Calculated properties

[DFT (r2SCAN)] W4Ge3 (I4/mmm): E_f = 0.25 eV per atom